DFT results

HSE06+D3(BJ) gives the neutral point defect Pt(Te) (site 1 of 2) in ordered PtSe₁.₆Te₀.₄ (space group P3m1) (45-atom cell) a DOS near EF (about ±0.4 eV) of 0.160 states/eV per atom.
r2SCAN+SOC predicts that the (10-10) surface of Sc₃RhIn₃Sn₂ (space group P-62m) (12.7 Å film) has a DOS near EF (about ±0.2 eV) of 0.471 states/eV per atom.
HSE06 gives the (110) surface of Zr2AgIn (space group P4/mmm) (4.4 Å film) a DOS near EF (about ±0.2 eV) of 0.950 states/eV per atom.
N12 gives the (001) surface of scheelite GdNbO₄ (8.3 Å film) a magnetic moment of 1.17 Bohr magnetons per atom.
SevenNet-0 (machine-learned potential) predicts that Mn₂Co₈AlIn₅ (space group P2/m) has a polycrystalline shear modulus in the Voigt-Reuss-Hill approximation of 26.37 GPa, a Young's modulus (Voigt–Reuss–Hill average) of 74.57 GPa, a frequency of the highest optical mode at Γ in the computed cell of 266.2 cm-1, a ΔE_mix vs. R-3m MnCo₄In₃ and R-3m MnCo₄Al₃ of 23.31 meV per atom, a ν_VRH of 0.414 and a polycrystalline longitudinal elastic wave velocity vl of 4.512 km/s.
HSE06+D3(BJ) predicts that MoSCl₃ (space group P-1) has a calculated maximum bandgap in the neighbourhood of the Fermi energy of 2.418 eV, a calculated energy separation between the highest filled and lowest empty states of 2.418 eV and a highest spin magnetic moment among all atomic sites of 0.892 μ_B.
HSE06+D3(BJ) predicts that Bi₂SbSe₃ (space group P-3m1) has a calculated energy separation between the highest filled and lowest empty states of 0.027 eV.
rev-vdW-DF2 predicts that the (11-20) surface of Hf₂ZrTiN₄ (space group R-3m) (4.7 Å film) (remark: doubtful: it includes the strain energy of another functional's geometry) has a surface energy of 3.15 J/m².
r2SCAN gives the neutral point defect V(Ca) (next to 1 As, 3 Br and 2 P) in Ca₄PAsBr₂ (space group P2/m) (32-atom cell) an average outward relaxation of the first-neighbor shell around the defect of 0.080 Å and a largest displacement of a host atom of 0.184 Å.
r2SCAN gives the (10-10) surface of Mg₆Rh₂Pd (space group P-3m1) (7.8 Å film) a DOS near EF (about ±0.2 eV) of 0.393 states/eV per atom.
r2SCAN gives Ga₅N₂PAs₂ (space group R3m) a mean atomic volume of 17.4 Å³ per atom.
HSE06 predicts that Mg₃ZnC₄N₈ (space group R-3m) has a formation energy per atom of -0.49 eV/atom.
r2SCAN+SOC predicts that the (11-20) surface of ordered Hf₀.₅Zr₀.₅B₂ (space group P6/mmm) (4.7 Å film) has a DOS near EF (about ±0.2 eV) of 0.360 states/eV per atom.
LDA predicts that the (11-20) surface of KScS2 (space group R-3m) (3.8 Å film) has an E_vac − E_CBM of 2.82 eV.
r2SCAN predicts that the neutral point defect V(Zn) in FeIr₄ZnGa₂ (space group P4/mmm) (32-atom cell, from the pure elements) has a formation energy of 1.74 eV.
r2SCAN gives the neutral point defect V(Se) (site 3 of 6) in a sheet of ordered InSe₀.₇₅S₀.₂₅ (32-atom cell) (remark: doubtful) an ionization potential (IP) of 5.74 eV.